DFT results

r2SCAN meta-GGA run on Ni20AlB14 in Fm-3m, (100) surface, ending in B over 4 B finished: outward displacement of the outermost B atoms relative to the slab centre = -0.52 angstrom
HSE06 hybrid DFT run on Sb2AsS2 in C2/m, (20-1) slab, terminated by Sb over SbAsS, from the bulk band edges finished: VBM depth below vacuum = 4.46 eV
r2SCAN+rVV10 run on Ba3Si2As4 in C2/c, (001) slab, terminated by Si over As, from the bulk band edges finished: electron affinity = 2.93 eV
HSE06 hybrid DFT run on C2H7GdO8S in P-1, (01-1) slab, terminated by H (out of HO) over H (out of GdC2H2O2), O, O, H, H, H, GdC2HO2 (out of GdC2H2O2), O (out of HO) and O, from the bulk band edges finished: electron affinity = 0.61 eV
r2SCAN meta-GGA run on BaIr2O6 in P-31m, (0001) slab, terminated by a half-occupied layer of Ba over 3 O finished: sphere-integrated magnetic moment of the topmost iridium atoms = 0.32 μ_B
r2SCAN+rVV10 run on selenium(IV) oxide (SeO2) in P212121, (011) slab, terminated by O over Se, O and O, from the bulk band edges finished: electron affinity = 3.68 eV
r2SCAN meta-GGA run on MgPd5P in P4/mmm, dilute Pt impurity (remark: it replaces Pd; with a chemical potential of -0.49 eV for the replaced atom) finished: solution energy relative to the elemental solute = -0.60 eV
r2SCAN with HSE06 band edges run on CuPt-ordered GaAlAs2, V_As center, 3a site (0, 0, 0.62), most favorable growth conditions for the defect (remark: further charges may be stable) finished: defect formation energy with EF halfway between the VBM and CBM = 2.94 eV
r2SCAN meta-GGA run on Ag2.25Cu0.75PS4 in Pmn21, random-alloy phase finished: heat of formation = -0.28 eV atom⁻¹
r2SCAN+rVV10 run on La4Bi2O in I4/mmm, (101) slab, terminated by La over Bi finished: workfunction = 2.75 eV
r2SCAN with HSE06 band edges run on alpha-AlF3 in R-3c, interstitial H, in the growth that favours it most finished: defect formation energy with EF halfway between the VBM and CBM = 2.07 eV
HSE06 hybrid DFT run on monoclinic hafnium dioxide, N_i–Si_Hf (remark: the host may rearrange around Si_Hf–N_i(-3)) finished: total spin moment for q = -3 = 0 μ_B
r2SCAN meta-GGA run on CaCu2GaF8 in C2/m, (010) slab, terminated by 2 F over CaCu2GaF4 finished: isotropic surface stress f (tensile positive) = 1.0 N/m
r2SCAN with HSE06 band edges run on AgAl3As2Se2 in P-4m2, As_Al center, Wyckoff position 1d (0, 0, 0.5), growth conditions most favorable for the defect (remark: further charges may be stable) finished: defect formation energy with EF halfway between the VBM and CBM = 1.48 eV
r2SCAN with HSE06 band edges run on magnesium orthotellurate (Mg3TeO6) in R3, V_Mg center, on the 3a site, fractional coordinates 0, 0, 0.49 finished: emission bandwidth at 300 K for electron capture by a center of charge -1 = 0.72 eV
r2SCAN+rVV10 run on Bi4Sb3Te in Pm, (100) slab, terminated by SbTe0.5 (out of SbTe) over Bi finished: workfunction = 4.61 eV
HSE06 hybrid DFT run on BaAl4S7 in Pmn21, (100) slab, terminated by BaS over AlS2, from the bulk band edges finished: VBM depth below vacuum = 6.04 eV
r2SCAN+rVV10 run on Bi3P in R3m finished: interlayer spacing in the crystal = 7.65 angstrom, shortest interlayer contact distance d_min = 3.55 angstrom
r2SCAN+U run on AgZnNiF6 in C2/c, (011) slab, terminated by F over 2 F finished: outward displacement of the outermost F atoms relative to the slab centre = -0.10 angstrom
r2SCAN meta-GGA run on Ca3Pt4Si4 in Immm, (100) slab, terminated by Ca3Pt4Si4 over Ca3Pt4Si4 finished: workfunction = 3.90 eV
r2SCAN meta-GGA run on Ba4MnGa2S6F4 in Cmce finished: energy above the ground-state hull = 0.0 meV/atom, cohesive energy = 4.76 eV atom⁻¹, calculated density = 4.53 g/cc
r2SCAN+rVV10 with HSE06 band edges run on arsenic(III) selenide (As2Se3) in P-1, Br_Se center, Wyckoff position 2i (0.32, 0.78, 0.89) finished: unpaired-electron count n_unp at a net charge of +1 = 0.00, unpaired-electron count n_unp at a net charge of 0 = 1, unpaired-electron count n_unp at a net charge of -1 = 0.00
r2SCAN meta-GGA run on YMn6Ge6 in P6/mmm, (10-11) surface, ending in 2 Ge over 3 Mn finished: isotropic surface stress f (tensile positive) = 0.4 N/m
HSE06 hybrid DFT run on CaMgOS in Pca21, (120) slab, terminated by CaS over MgO, from the bulk band edges finished: electron affinity = 1.57 eV